DFT results

According to r2SCAN meta-GGA, the (40$\bar{1}$) Zr$_8$O$_2$N$_3$ surface (C2/m) has a surface energy σ of 1.8 J m-2.
According to r2SCAN meta-GGA, TaPd6Ag (P4/mmm) has a density ρ of 12.51 g/cm³, an E$_{hull}$ (compound itself excluded from the hull) of 31 meV/atom, a cohesive energy E$_c$ of 4.73 eV per atom and a total DOS at the Fermi energy of 0.65 per eV per atom.
At the r2SCAN meta-GGA level, NdIrSi$_3$ (I4mm) shows a G of 70 GPa and an E of 179 GPa.
At the r2SCAN meta-GGA level, ZrNi2Al5 (I4/mmm) shows an E$_{form}$ of -0.6 eV per atom.
According to r2SCAN meta-GGA, a (11$\bar{1}$) slab of silver dimolybdate (Ag$_2$Mo$_2$O$_7$) (P$\bar{1}$) has a surface energy σ of 0.4 J m-2.
At the r2SCAN meta-GGA level, an isolated Zr impurity in ScHfN$_2$ (R$\bar{3}$m) shows a zirconium heat of solution of -2.39 eV, an enthalpy of solution of Zr at saturation of 0.14 eV and a Zr solute misfit volume ΔV of 1.4 Å^3.
According to r2SCAN meta-GGA, the (021) BaCrTeO$_6$ surface (C2) (remark: may be polar) has a surface energy σ of 0.6 J m-2.
According to the study of a defect (r2SCAN, along one configuration coordinate), K on Ra's site in Ra2SiS4 (Pnma) has a defect emission linewidth (FWHM) at room temperature of 0.54 eV and a Huang-Rhys factor of the defect of 29.7.